Simulation summary

We ran r²SCAN on NiCo₂Se₄ (Fd-3m, #227) (-3% biaxial strain in the (001) plane) and found that its density of states within about 0.4 eV of the Fermi level is 0.453 states/eV per atom.
We ran PW91 on TaV5N6 (P-6m2) (on the lattice of TaW5N6) and found that its density of states within about 0.4 eV of the Fermi level is 0.231 states/eV per atom.
When CoNiSi₄ (C2/m, #12) (+1.5% biaxial strain in the (001) plane) is calculated with PBEsol, the density of states within about 0.4 eV of the Fermi level is 0.192 states/eV per atom, the energy relative to the unstrained cell is 4.681 meV/atom and the mean in-plane stress, positive in tension is 3.845 GPa.
When ZnPt₃ (P4/mmm, #123) (on the lattice of FePt3) is calculated with PBE, the density of states within about 0.4 eV of the Fermi level is 0.744 states/eV per atom.
When Hf7CN6 (R-3m) is calculated with vdW-DF, the density of states within about 0.4 eV of the Fermi level is 0.284 states/eV per atom.
When ordered Fe₂As₀.₅P₀.₅ (P4mm, #99) (-1.2% biaxial strain in the (001) plane) is calculated with TPSS, the density of states within about 0.4 eV of the Fermi level is 0.936 states/eV per atom and the largest spin moment on one atom is 1.934 μB.
We ran LDA on Al₄Ta₃C₆ (R-3m, #166) and found that its density of states within about 0.4 eV of the Fermi level is 0.219 states/eV per atom.
We ran PBEsol on Mo₄GaSe₄S₄ (Cm, #8) (-2.25% uniaxial strain along [001]) (remark: doubtful) and found that its density of states within about 0.4 eV of the Fermi level is 0.319 states/eV per atom and its spin polarisation near the Fermi level is -14.79 %.
We ran rev-vdW-DF2 on ordered PtS₀.₅Se₁.₅ (P2/m, #10) and found that its density of states within about 0.4 eV of the Fermi level is 0.272 states/eV per atom.
We ran PBE+D3(BJ) on Al₆NP₃Sb₂ (P3m1, #156) and found that its density of states within about 0.4 eV of the Fermi level is 0.088 states/eV per atom.
When ordered TiNiGe₀.₅Si₀.₅ (P2₁/m, #11) is calculated with LDA (remark: doubtful: the average over energy may be far from the value at the Fermi level itself, and can even change the other way), the density of states within about 0.4 eV of the Fermi level is 0.558 states/eV per atom.
We ran PBE on MgCo3Ni3Sn6 (Cmm2) (-1.6% biaxial strain in the (001) plane) and found that its density of states within about 0.4 eV of the Fermi level is 0.574 states/eV per atom, its spin polarisation near the Fermi level is -5.77 % and its largest spin moment on one atom is 0.601 μB.